{"formula": "orthorhombic ClKO2", "sg": "No. 63", "xc": "HSE06", "calculated minimum direct band gap [eV]": 4.775}